First-principles data

a fit to the RPA's screening (on r2SCAN's bands) predicts that zircon-type yttrium orthovanadate has an inverse range of the screening of 1.39 Å⁻¹.
a fit to the RPA's screening (on r2SCAN's bands) predicts that chalcopyrite MgSnAs₂ has an inverse range of the screening of 1.12 Å⁻¹.